According to r2SCAN+rVV10 with HSE06 band edges, Ti(0001) on SrF2(111) (fluorite structure) has an n-type Schottky barrier of 1.82 eV.

At the r2SCAN with HSE06 band edges level, Ni3Sb on CdSe (000-1) (remark: this method failed its lab check) shows an n-type Schottky barrier of 0.24 eV and a p-type Schottky barrier of 1.18 eV.

According to r2SCAN+rVV10 with HSE06 band edges, a NbTe4 (100) [P4/mcc]/Sr2NBr (0001) [R-3m] stack (remark: this method failed a lab check: a barrier's change between two metals on one substrate) has an n-type Schottky barrier of 1.77 eV and a p-type Schottky barrier of 1.11 eV.

According to r2SCAN with HSE06 band edges, TaPd3 on 3C-SiC (110) (remark: this method failed its lab check) has an n-type Schottky barrier of 0.84 eV and a p-type Schottky barrier of 1.38 eV.

At the r2SCAN+rVV10 with HSE06 band edges level, single-layer SnO on a Ru (10-11) electrode (remark: this method failed a lab check: a barrier's change between two contacts, against spectra) shows an n-type Schottky barrier of 1.766 eV and a p-type Schottky barrier of 2.223 eV.

At the r2SCAN+rVV10 with HSE06 band edges level, a TiSi2 (010) [Cmcm]/InNbO4 (010) [P2/c] stack (remark: this method failed a lab check: a barrier's change between two metals on one substrate) shows an n-type Schottky barrier of 0.69 eV and a p-type Schottky barrier of 4.18 eV.

At the r2SCAN+rVV10 with HSE06 band edges level, Fm-3m Pb(111) on I4/mmm Pr2O2Te(101) (remark: this method failed a lab check: a barrier's change between two metals on one substrate; 4f levels left out) shows an n-type Schottky barrier of 1.33 eV and a p-type Schottky barrier of 0.92 eV.

At the r2SCAN with HSE06 band edges level, VIr3 on ZnO (10-10) (remark: this method failed its lab check) shows an n-type Schottky barrier of -0.09 eV and a p-type Schottky barrier of 2.59 eV.

At the r2SCAN with HSE06 band edges level, Ti2Ga on AlGaN2 (000-1) (remark: this method failed its lab check) shows an n-type Schottky barrier of 0.86 eV and a p-type Schottky barrier of 3.33 eV.

According to r2SCAN+rVV10 with HSE06 band edges, Cmcm Fe3Al2Si4(010) on P-4m2 CdZnTe2(112) [zincblende (110)] (remark: this method failed a lab check: a barrier's change between two metals on one substrate) has an n-type Schottky barrier of 0.36 eV and a p-type Schottky barrier of 1.17 eV.

At the r2SCAN with HSE06 band edges level, PdZn on Ge (100) (remark: this method failed its lab check) shows an n-type Schottky barrier of 0.59 eV and a p-type Schottky barrier of 0.06 eV.

At the r2SCAN with HSE06 band edges level, TiSi2 on CdSe(10-10) (remark: this method failed a lab check: a barrier's change between two contacts on one III–V crystal; this method failed a lab check: a barrier's change between two nitrides or other such compounds on Si or Ge) shows an n-type Schottky barrier of -0.08 eV and a p-type Schottky barrier of 1.49 eV.

According to r2SCAN+rVV10 with HSE06 band edges, a PdTe2 (0001) [P-3m1]/ZnSnAs2 (110) [I-42d] stack (remark: this method failed a lab check: a barrier's change between two metals on one substrate) has an n-type Schottky barrier of 0.24 eV and a p-type Schottky barrier of 0.40 eV.

According to r2SCAN+rVV10 with HSE06 band edges, a Hf3Ge (100) [P42/n]/HfO2 (100) [P42/nmc] stack (remark: this method failed a lab check: a barrier's change between two metals on one substrate) has an n-type Schottky barrier of 1.22 eV and a p-type Schottky barrier of 5.09 eV.

At the r2SCAN with HSE06 band edges level, NiSi on Si (111), with segregated Sb (remark: this method failed its lab check) shows an n-type Schottky barrier of 0.54 eV and a p-type Schottky barrier of 0.58 eV.

At the r2SCAN+rVV10 with HSE06 band edges level, a PtSi (011) [Pnma]/BaWO4 (101) [I41/a] stack (remark: this method failed a lab check: a barrier's change between two metals on one substrate) shows an n-type Schottky barrier of 1.16 eV and a p-type Schottky barrier of 5.05 eV.